[HSE06] CsNa4LiBi2 (space group P3m1): energy of mixing from CsNa5Bi2 and CsLi5Bi2 in the P3m1 structure = 31.99 meV/atom
[PBEsol] trigonal CsNaLi4Bi2 (space group P3m1) (remark: doubtful: the cell and its end members may not have kept one structure): energy of mixing from CsNa5Bi2 and CsLi5Bi2 in the P3m1 structure = 3.047 meV/atom